Computed values

formula	symmetry	system	theory	remark	result
MgHgCdSe3	P3m1	on the lattice of MgHgCdS3	r2SCAN	-	average distance from each atom to its closest neighbor 2.505 Å; average distance from the Se site to its 4 nearest neighbors 2.525 Å
Bi₃ScSb₂Te₉	P3m1, No. 156	+1% [11-20] uniaxial strain, lateral dimensions fixed	HSE06+D3	-	average distance from each atom to its closest neighbor 3.015 Å; smallest first-neighbour distance of tellurium 2.870 Å; longest Te–neighbour distance in the first coordination sphere 3.292 Å
O (oxygen)	P4₁2₁2, No. 92	at 6 gigapascals	rVV10	doubtful	average distance from each atom to its closest neighbor 1.225 Å; smallest first-neighbour distance of oxygen 1.225 Å; longest O–neighbour distance in the first coordination sphere 1.225 Å; relative change in volume ΔV/V0 -31.47 %
SrSiCl6	Fm-3m	on the lattice of BaSiCl6	HSE06	-	average distance from each atom to its closest neighbor 2.330 Å; average distance from the Sr site to its 6 nearest neighbors 3.023 Å
PbLi₈	I4/mmm, No. 139	lattice parameters set to Li₈Ge values	PBEsol	-	average distance from each atom to its closest neighbor 2.761 Å; average distance from the Pb site to its 12 nearest neighbors 2.886 Å
C12H4F4Cl2Se2	P-1	-1.5% uniaxial strain along [010], other dimensions held	HSE06+D3	-	average distance from each atom to its closest neighbor 1.335 Å; smallest first-neighbour distance of carbon 1.082 Å; longest C–neighbour distance in the first coordination sphere 1.391 Å
Y₄CNS₂	P2/m, No. 10	(001) biaxial strain, ε∥ = +1.6%, ε⊥ = 0	r2SCAN	-	average distance from each atom to its closest neighbor 2.595 Å; smallest first-neighbour distance of nitrogen 2.530 Å; longest N–neighbour distance in the first coordination sphere 2.538 Å
Zn₂Mg₂PbSeTe₄	Cm, No. 8	lattice parameters set to HgMg₂Zn₂SeTe₄ values	r2SCAN	-	average distance from each atom to its closest neighbor 2.675 Å; average distance from the Pb site to its 4 nearest neighbors 3.120 Å
AlCuFe	P4/nmm, No. 129	spin spiral with a rotation angle of 90°	PBEsol	-	average distance from each atom to its closest neighbor 2.473 Å
AgLaO₃	Pm-3m, No. 221	lattice parameters set to LaCuO₃ values	r2SCAN	-	average distance from each atom to its closest neighbor 2.081 Å; average distance from the Ag site to its 6 nearest neighbors 1.921 Å
Mg3La3NiPd2	P-62m	+2% biaxial strain in the (10-10) plane, other dimensions held	r2SCAN	-	average distance from each atom to its closest neighbor 2.951 Å; smallest first-neighbour distance of lanthanum 3.136 Å; longest La–neighbour distance in the first coordination sphere 3.505 Å
NbTiSi₄	C2/m, No. 12	(001) biaxial strain, ε∥ = +3%, ε⊥ = 0	r2SCAN	-	average distance from each atom to its closest neighbor 2.528 Å; smallest first-neighbour distance of titanium 2.640 Å; longest Ti–neighbour distance in the first coordination sphere 2.944 Å
Ga₂Mo₃	P4/mbm, No. 127	lattice parameters set to Mo₃Al₂ values	r2SCAN	-	average distance from each atom to its closest neighbor 2.529 Å; average distance from the Ga site to its 9 nearest neighbors 2.600 Å
MoTiZr₂N₄	P2/m, No. 10	(100) biaxial strain, ε∥ = +3%, ε⊥ = 0	r2SCAN	-	average distance from each atom to its closest neighbor 2.233 Å; smallest first-neighbour distance of titanium 2.200 Å; longest Ti–neighbour distance in the first coordination sphere 2.222 Å
PtCo₂	C2/m, No. 12	up-up-down-down spin configuration	PBEsol	-	average distance from each atom to its closest neighbor 2.468 Å
SnAu₃Cu₂	Cmmm, No. 65	lattice parameters set to Cu₂In₃Sn values	r2SCAN	-	average distance from each atom to its closest neighbor 2.738 Å; average distance from the Au site to its 12 nearest neighbors 3.133 Å
UBa₂Na₂O₂S₄	P-1, No. 2	(001) biaxial strain, ε∥ = +4.5%, ε⊥ = 0	r2SCAN	-	average distance from each atom to its closest neighbor 2.492 Å; smallest first-neighbour distance of sodium 2.619 Å; longest Na–neighbour distance in the first coordination sphere 2.619 Å
Al₅In₃P₆As₂	R3m, No. 160	lattice parameters set to In₃Ga₅P₆As₂ values	PBEsol	-	average distance from each atom to its closest neighbor 2.427 Å; average distance from the Al site to its 4 nearest neighbors 2.418 Å
IrLa₂Ba	R-3m, No. 166	(0001) biaxial strain, ε∥ = +1%, ε⊥ = 0	r2SCAN	-	average distance from each atom to its closest neighbor 3.253 Å; smallest first-neighbour distance of iridium 2.892 Å; longest Ir–neighbour distance in the first coordination sphere 2.892 Å
InPd₃NiSc	R3m, No. 160	lattice parameters set to GdNiPd₃In values	PBEsol	-	average distance from each atom to its closest neighbor 2.696 Å; average distance from the Sc site to its 16 nearest neighbors 3.096 Å
Co₂WMnTi₈	C2/m, No. 12	applied [100]–[010] shear of +4.5%	r2SCAN	-	average distance from each atom to its closest neighbor 2.570 Å; smallest first-neighbour distance of manganese 2.541 Å; longest Mn–neighbour distance in the first coordination sphere 2.586 Å
CoCeSb₂	P4/nmm, No. 129	spin spiral with a rotation angle of 90°	PBEsol	-	average distance from each atom to its closest neighbor 2.803 Å
Cu₅Mo	Cmmm, No. 65	lattice parameters set to MoIr₅ values	r2SCAN	-	average distance from each atom to its closest neighbor 2.720 Å; average distance from the Cu site to its 12 nearest neighbors 2.736 Å
Pt₄FePd₃	P4/mmm, No. 123	lattice parameters set to Mn₃FePt₄ values	r2SCAN	-	average distance from each atom to its closest neighbor 2.671 Å; average distance from the Pd site to its 12 nearest neighbors 2.787 Å
Nb2TiMo	P4/mmm	on the lattice of Nb2WMo	r2SCAN	-	average distance from each atom to its closest neighbor 2.773 Å; average distance from the Ti site to its 8 nearest neighbors 2.833 Å
Ir₂SbAsS₂	P2₁, No. 4	applied [100]–[010] shear of +2.25%	HSE06	-	average distance from each atom to its closest neighbor 2.386 Å; smallest first-neighbour distance of iridium 2.383 Å; longest Ir–neighbour distance in the first coordination sphere 2.557 Å
Al₄Au₂PtPdSr₂	Amm2, No. 38	lattice parameters set to Ca₂PdPtAu₂Al₄ values	r2SCAN	-	average distance from each atom to its closest neighbor 2.642 Å; average distance from the Sr site to its 16 nearest neighbors 3.386 Å
Cu₂CaSrAs₂	P-3m1, No. 164	+1.5% [0001] uniaxial strain, lateral dimensions fixed	r2SCAN	-	average distance from each atom to its closest neighbor 2.685 Å; smallest first-neighbour distance of calcium 3.129 Å; longest Ca–neighbour distance in the first coordination sphere 3.149 Å
Mn2Cl2BrI	Cm	spins up-up-down	rev-vdW-DF2	-	average distance from each atom to its closest neighbor 2.633 Å
AlRh₃Ce₂	R-3m, No. 166	lattice parameters set to La₂Rh₃Al values	PBEsol	-	average distance from each atom to its closest neighbor 2.685 Å; average distance from the Ce site to its 16 nearest neighbors 3.218 Å
rock-salt YN	Fm-3m	+2% uniaxial strain along [001], other dimensions held	HSE06	-	average distance from each atom to its closest neighbor 2.441 Å; smallest first-neighbour distance of yttrium 2.441 Å; longest Y–neighbour distance in the first coordination sphere 2.490 Å
TaInCd₂O₆	R3, No. 146	lattice parameters set to Mn₂InTaO₆ values	r2SCAN	-	average distance from each atom to its closest neighbor 2.013 Å; average distance from the Cd site to its first coordination shell 2.248 Å